DFT results

crystal	space group	case	method	remark	result	experiment
Ga5PAs3Sb	R3m	Bi substituting for As (site 1 of 3), 1 in 12	HSE	-	theoretical max. energy gap near E<sub>F</sub> 0.380 eV; theoretical energy of the lowest unoccupied state relative to the highest occupied state 0.380 eV	-
tetragonal Al₂CoCuIr₂Ti₂	P-4m2, #115	neutral Co vacancy, pure-element reservoirs, 32-atom supercell	PET-OMat-S (machine-learned potential)	-	E<sub>form</sub> 0.74 eV	-
S<sub>2</sub>Se<sub>2</sub>SnTi	Cm	neutral antisite S on the Ti sublattice (S<sub>Ti</sub>), 36-atom simulation cell	HISS	-	electronic DOS in a window of about ±0.4 eV centered on the Fermi energy 0.023 states/eV per atom	-
K<sub>2</sub>PdTe<sub>2</sub> (100) surface	Immm	10.0 Å thick	TASK	doubtful	electron work function 2.98 eV	-
HfS<sub>3</sub>	P2<sub>1</sub>/m	substitutional Bi on the S site (Bi<sub>S</sub>) (site 3 of 3), 1/24 substitution	DD-RSH-CAM	doubtful	theoretical max. energy gap near E<sub>F</sub> 0.781 eV	undoped HfS3 (ZrSe3 type, P21/m): optical gap = 2.8 eV (optical absorption)
BiFe<sub>2</sub>O<sub>6</sub>Sc	Amm2	neutral antisite Sc on the Fe sublattice (Sc<sub>Fe</sub>), 30-atom simulation cell	PBEsol+DMFT	not the ground state	largest long-lived d-shell local moment in the paramagnetic state 4.681 μ_B; largest instantaneous d-electron local moment 4.711 μ_B	-
S<sub>6</sub>Se<sub>4</sub>Sn<sub>3</sub>Ti<sub>2</sub>	C2/m	two-dimensional structure, 2 monolayers	vdW-DF-cx	-	electron work function 6.03 eV	-
AsAuTe	C2/m	-	GGA-PBEsol	-	volume per atom 24.4 A^3/atom	-
scheelite O<sub>4</sub>SrW (101) surface	I4<sub>1</sub>/a	14.8 Å thick	HSE	-	average nearest-neighbor distance 1.898 Å; film thickness measured between the outermost atomic centers 13.67 Å; minimum atomic pair distance r<sub>min</sub> 1.752 Å	-
AsCoMg (110) surface	Pnma	8.4 Å thick	r²SCAN	doubtful	electronic DOS in a window of about ±0.2 eV centered on the Fermi energy 0.273 states/eV per atom; spin polarisation near the Fermi level 42.90 %; largest atomic spin magnetic moment 1.605 μ_B	-
AuMgNNi<sub>2</sub>	P4/mmm	-	MACE-MPA-0 (machine-learned potential)	-	elastic stiffness c44 41.34 GPa; VRH Poisson's ratio 0.317	-
CuO<sub>4</sub>U	P2<sub>1</sub>/c	-	LDA	-	electronic DOS in a window of about ±0.4 eV centered on the Fermi energy 0.400 states/eV per atom	-
CoNi<sub>3</sub> (11-20) surface	R-3m	7.3 Å thick	HSE	doubtful: it includes the strain energy of another functional's geometry	surface energy per unit area 1.68 J/m²	-
GeNSc<sub>3</sub> (100) surface	P4/mbm	6.1 Å thick	GGA-PBEsol	-	electronic DOS in a window of about ±0.2 eV centered on the Fermi energy 1.192 states/eV per atom	-
AsBi<sub>3</sub>Ca<sub>8</sub>O<sub>2</sub>	Amm2	-	GGA-PBEsol	-	directionally averaged hole effective mass (harmonic mean) 0.211 m_0; formation energy referenced to the I4/mmm phases of Ca<sub>4</sub>Bi<sub>2</sub>O and Ca<sub>4</sub>As<sub>2</sub>O 5.291 meV per atom	-
Hf<sub>4</sub>Ir<sub>3</sub>Zn	I4/mmm	-	r²SCAN	-	electronic DOS in a window of about ±0.4 eV centered on the Fermi energy 0.505 states/eV per atom	-
CuNbPt (11-20) surface	P-6m2	4.3 Å thick	HSE	doubtful: it includes the strain energy of another functional's geometry	surface energy per unit area 2.06 J/m²	-
IrRhSi<sub>2</sub>Zn<sub>4</sub> (11-20) surface	P-6m2	8.1 Å thick	r²SCAN+SOC	doubtful: the cells may differ in a second way, such as a distortion that only some of them made, so their differences needn't come from the stated change	electron work function 4.86 eV	-
CdSnTe<sub>4</sub>Zn<sub>2</sub>	I-4	substitutional In on the Cd site (In<sub>Cd</sub>), 1/4 substitution	r²SCAN+rVV10	doubtful: the moment doesn't fit the electron count, so bands are partly filled on this k-mesh	total spin moment m<sub>s</sub> of the cell 0.500 μ_B; largest atomic spin magnetic moment 0.126 μ_B	-
Al<sub>2</sub>Cu<sub>4</sub>ScZn	P4/mmm	-	r²SCAN+rVV10+SOC	-	electronic DOS in a window of about ±0.4 eV centered on the Fermi energy 0.357 states/eV per atom	-
Al<sub>2</sub>CuISe<sub>3</sub> (010) surface	Cm	9.7 Å thick	r²SCAN+D3(BJ)-ATM	-	surface energy per unit area 0.61 J/m²	-
AuHfPt<sub>2</sub> (110) surface	P4/mmm	9.7 Å thick	MACE-MPA-0 (machine-learned potential)	-	surface energy per unit area 1.14 J/m²	-
InSbSe2	R-3m	(10-10) surface, 9.6 Å film	GGA-PBEsol	-	electron affinity χ 4.17 eV	-
CaGa<sub>2</sub>PdSi	C2	-	HSE	-	volume per atom 18.4 A^3/atom	-
AlAs<sub>6</sub>In<sub>5</sub>	R3	-	GGA-PBEsol	-	formation energy from the elements -0.23 eV per atom	-
Fe<sub>2</sub>Te	P-3m1	-	r²SCAN+rVV10	doubtful	volume per atom 19.1 A^3/atom	-
InS<sub>3</sub>Sc	Cmc2<sub>1</sub>	-	HSE06+D3	-	unit-cell parameter a 3.870 Å; length of lattice vector b 19.38 Å; length of lattice vector c 6.318 Å; D<sub>calc</sub> 3.587 g cm⁻³; average nearest-neighbor distance 2.465 Å; mean interlayer spacing ⟨d⟩ 9.691 Å	-
Co<sub>5</sub>Ti (100) surface	Cmmm	5.2 Å thick	GGA-PBEsol	doubtful	theoretical energy gap 0.00 eV	-
ordered Sr<sub>0.5</sub>Ca<sub>0.5</sub>Te<sub>2</sub> (100) surface	P4/nbm	10.3 Å thick	r²SCAN	-	theoretical energy gap 1.23 eV	-
Ni<sub>9</sub>YZr<sub>2</sub>	P4/mmm	neutral Ni vacancy (V<sub>Ni</sub>) (site 4 of 4), 48-atom simulation cell	r²SCAN	-	avg. 1NN radial relaxation around the defect (+ outward, − inward) 0.012 Å; maximum host-atom displacement 0.136 Å	-
wolframite-type NbO<sub>4</sub>Sc	-	substitutional Ge on the Nb site (Ge<sub>Nb</sub>), 1/8 substitution	r²SCAN+rVV10	-	total spin moment m<sub>s</sub> of the cell 1 μ_B; largest atomic spin magnetic moment 0.326 μ_B	-
A15 Ta3Au	Pm-3n	V substituting for Ta, 1 in 24	r²SCAN+rVV10	-	substitution energy E<sub>sub</sub> -0.13 eV	-